{"formula": "Rb3CoF6", "sg": "C2/m", "xc": "r2SCAN+U", "electrons per atom (filled shells, Rb 4p)": 6.0, "band centre from the valence band top (filled shells, Rb 4p) [eV]": -7.83, "electrons per atom (filled shells, Co 3d)": 6.6, "band centre from the valence band top (filled shells, Co 3d) [eV]": -4.16, "electrons per atom (filled shells, F 2p)": 5.8, "band centre from the valence band top (filled shells, F 2p) [eV]": -1.79}
{"formula": "tetragonal LaY3Cu4", "sg": "P4/mmm", "xc": "r2SCAN", "electrons per atom (filled shells, La 5d)": 2.6, "band centre from the Fermi level (filled shells, La 5d) [eV]": -2.00, "electrons per atom (filled shells, La 4f)": 0.2, "band centre from the Fermi level (filled shells, La 4f) [eV]": -1.45, "electrons per atom (filled shells, Y 4d)": 2.2, "band centre from the Fermi level (filled shells, Y 4d) [eV]": -1.94}
{"formula": "orthorhombic La2YbNiPt2Pb3", "sg": "Amm2", "xc": "r2SCAN", "electrons per atom (filled shells, Yb 4f)": 13.7, "band centre from the Fermi level (filled shells, Yb 4f) [eV]": -0.37, "electrons per atom (filled shells, Ni 3d)": 8.9, "band centre from the Fermi level (filled shells, Ni 3d) [eV]": -1.65, "electrons per atom (filled shells, Pt 5d)": 9.0, "band centre from the Fermi level (filled shells, Pt 5d) [eV]": -3.22}
{"formula": "orthorhombic Sr2ScGaO5", "sg": "Cmc21", "xc": "r2SCAN", "electrons per atom (filled shells, Sc 3d)": 1.3, "band centre from the valence band top (filled shells, Sc 3d) [eV]": -1.75, "electrons per atom (filled shells, Ga 4s)": 0.5, "band centre from the valence band top (filled shells, Ga 4s) [eV]": -5.28, "electrons per atom (filled shells, Ga 4p)": 0.8, "band centre from the valence band top (filled shells, Ga 4p) [eV]": -3.10}
{"formula": "orthorhombic LiSmEu2O4", "sg": "Pnma", "xc": "r2SCAN", "electrons per atom (filled shells, O 2p)": 4.9, "band centre from the Fermi level (filled shells, O 2p) [eV]": -4.95}
{"formula": "tetragonal Sr2Zn4Ga3Si", "sg": "P-4m2", "xc": "r2SCAN", "electrons per atom (filled shells, Zn 3d)": 9.9, "band centre from the Fermi level (filled shells, Zn 3d) [eV]": -7.47, "electrons per atom (filled shells, Ga 4s)": 1.6, "band centre from the Fermi level (filled shells, Ga 4s) [eV]": -6.21, "electrons per atom (filled shells, Ga 4p)": 3.1, "band centre from the Fermi level (filled shells, Ga 4p) [eV]": -2.38}
{"formula": "orthorhombic RbLiThTe3", "sg": "Cmcm", "xc": "r2SCAN+rVV10", "electrons per atom (filled shells, Rb 4p)": 6.0, "band centre from the valence band top (filled shells, Rb 4p) [eV]": -10.58, "electrons per atom (filled shells, Th 6d)": 2.4, "electrons per atom (filled shells, Th 5f)": 0.6, "band centre from the valence band top (filled shells, Th 5f) [eV]": -0.66, "electrons per atom (filled shells, Te 5s)": 1.7}
{"formula": "tetragonal SrZn3Al4", "sg": "P4/mmm", "xc": "r2SCAN", "electrons per atom (filled shells, Zn 3d)": 9.9, "band centre from the Fermi level (filled shells, Zn 3d) [eV]": -7.72, "electrons per atom (filled shells, Al 3p)": 2.6, "band centre from the Fermi level (filled shells, Al 3p) [eV]": -3.24}